DFT results

[vdW-DF2] rhombohedral NiInO₃ (space group No. 161), Sn_Ni, 1-in-8 replacement: maximum atom-resolved spin moment = 1.218 μ_B
[GGA-PBEsol] inverse Heusler Mn2CoAl (space group F-43m) (remark: doubtful): maximum atom-resolved spin moment = 2.404 μ_B
[r2SCAN+D3(BJ)] VSe2 (space group P-6m2): maximum atom-resolved spin moment = 1.103 μ_B
[LDA+U] K2NiO2 (space group I4/mmm), (110) surface, 8.3 Å film: maximum atom-resolved spin moment = 1.372 μ_B